Computed values

We ran r2SCAN on Ta₂NbCN₂ (space group No. 6) (+1.5% uniaxial strain along [010]) and found that its DOS near EF (about ±0.2 eV) is 0.212 states/eV per atom, its strain-induced change in total energy is 5.035 meV atom⁻¹ and its uniaxial stress σ (positive in tension) is 8.992 GPa.
When Mn₁₀Ga₃As₃ (space group No. 189) is calculated with PBE, the net spin moment is 1.70 μ_B/atom.
We ran GW (G0W0@PBE) on GaAlSb2 (space group P3m1) and found that its theoretical VBM–CBM gap is 0.85 eV.
When Ag2SeTe (space group R-3m) is calculated with PBE+D3, the formation energy per atom is -0.04 eV atom⁻¹.
We ran rev-vdW-DF2 on TiSiCSn (space group Pmm2) and found that its DOS near EF (about ±0.2 eV) is 0.734 states/eV per atom, its average vF is 2.410 10⁵ m/s, its spin polarization near EF is 5.85 % and its maximum local spin moment is 0.684 μ_B.
When GaAlNAs (space group No. 156) (-3% biaxial strain in the (0001) plane) is calculated with PBEsol, the a is 3.415 Å, the unit-cell parameter c is 6.095 Å, the mass per unit volume is 5.008 g/cc, the average nearest-neighbor distance is 2.069 Å, the minimum first-shell distance around As is 2.310 Å and the largest As–ligand distance in the first coordination shell is 2.481 Å.
We ran r2SCAN on AgBiGe₂P₄ (space group No. 82) (+2% biaxial strain in the (001) plane) and found that its DOS near EF (about ±0.2 eV) is 0.115 states/eV per atom.
When ordered Hf₀.₅Ti₀.₅S₂ (space group No. 164) (-1% biaxial strain in the (0001) plane) is calculated with rev-vdW-DF2, the lowest zone-centre optic mode frequency (negative when imaginary) is 33.42 cm^-1.